DFT results

At the DFT (PBE) level, the (100) surface of TiZrO4 (P-421m) (7.2 Å film) shows an electron affinity of 4.9 eV.
According to DFT (PBE), a thin film exposing the (001) face of ZnMgO$_{2}$ (approximately 9 Å thick, {100} in cubic notation, with tin replacing the outermost zinc) has an electron affinity of 2.7 eV.
According to rSCAN, the rock-salt NaH(0 0 1) surface (12.0 Å thick film) has an electron affinity of 0.8 eV.
At the PBE+D3(BJ) level, an isolated sheet of rhombohedral AsSbSeTe$_{2}$ (R3m) (thickness 1 layer) shows an electron affinity of 4.1 eV.